Simulation summary

| formula | symmetry | functional | result |
|---|---|---|---|
| Pb2BiNbO6 | C2/m, #12 | SevenNet-0 (machine-learned potential) | formation energy -1.67 eV per atom |
| In3Ga4BAs8 | P3m1, #156 | PBEsol | formation energy -0.09 eV per atom |
| Zr3MoSe6 | R-3, #148 | PBEsol | density of states within about 0.2 eV of the Fermi energy 0.502 states/eV per atom; electron spin polarization in an energy window around EF -11.39 %; maximum atom-resolved spin moment 0.879 μ_B |
| YLuSi2O7 | C2, #5 | LMBJ | directionally averaged hole effective mass (harmonic mean) 4.292 m0 |